Simulation summary

SnAu(0 1 0) surface in Pnma, no. 62, 10.7 Å film by PBEsol → workfunction 4.42 eV
Bi2GaBa7O2(1 0 0) surface in I4/mmm, no. 139, 7.9 Å film by AM05 → workfunction 1.24 eV
Mo4WTa(1 0 0) surface in Cmmm, no. 65, 8.9 Å film by MS-PBEl → workfunction 4.54 eV
Ca5ZnIn4 in P4/mmm, (110) surface, 5.3 Å film by r2SCAN (remark: doubtful: the cells may differ in a second way, such as a distortion that only some of them made, so their differences needn't come from the stated change) → workfunction 2.98 eV
manganese aluminum(1 0 1) surface in I41/amd, no. 141, 9.9 Å film by AM05 → workfunction 3.49 eV
DyTiGe, (001) film, about 8 Å thick, with Lu for the outermost Dy by HLE17 → workfunction 3.11 eV
beta-tungsten monoboride(1 0 0) surface in Cmcm, no. 63, 4.7 Å film by r2SCAN → workfunction 4.63 eV
Cu2V(10-10) surface in P6/mmm, no. 191, 17.9 Å film by HSE06 (remark: doubtful) → workfunction 5.06 eV
SnIrLa(10-10) surface in P-62m, no. 189, 12.9 Å film by HSE06 → workfunction 2.77 eV
Bi4Y3Ca(0 1 0) surface in P2/c, no. 13, 8.8 Å film by optB88-vdW → workfunction 4.33 eV
Al3Ga2Ag(0 1 0) surface in C2/m, no. 12, 13.0 Å film by PBEsol → workfunction 4.20 eV
NiScMg(10-10) surface in P-62m, no. 189, 18.2 Å film by r2SCAN → workfunction 3.29 eV
ScMg5Ca4(1 1 0) surface in P4/mmm, no. 123, 10.7 Å film by mBEEF → workfunction 3.20 eV
GaHf2N(11-20) surface in R-3m, no. 166, 6.4 Å film by BLYP → workfunction 2.63 eV
W2Ta3C5(0 1 0) surface in Immm, no. 71, 6.6 Å film by r2SCAN → workfunction 3.68 eV
Al3AuY3Ge2(10-10) surface in P-62m, no. 189, 18.1 Å film by r2SCAN+SOC → workfunction 2.86 eV
Ru3CuAl6 in Amm2, (010) surface, 8.7 Å film by r2SCAN → workfunction 4.68 eV
PdPtBa2(1 0 0) surface in P21/m, no. 11, 17.1 Å film by WC → workfunction 1.69 eV
PtSbTe(0 0 1) surface in P213, no. 198, 6.5 Å film by r2SCAN → workfunction 4.66 eV
BiSnAg2Au2(1 0 0) surface in I4mm, no. 107, 4.1 Å film by SG4 → workfunction 3.61 eV
NiTiSi2, slab model of the (100) surface, about 11 Å thick (on the ordered crystal's own axes), with Hf for the outermost Ti by r2SCAN → workfunction 4.28 eV
Au6Ca2Sb, slab model of the (10-10) surface, about 11 Å thick (on the ordered crystal's own axes) by r2SCAN → workfunction 3.85 eV
CuPdIrTi(1 1 0) surface in F-43m, no. 216, 8.5 Å film by HSE06 (remark: doubtful: the cells may differ in a second way, such as a distortion that only some of them made, so their differences needn't come from the stated change) → workfunction 4.45 eV
AlIr2TiY(1 0 0) surface in I-4m2, no. 119, 8.0 Å film by LDA → workfunction 3.55 eV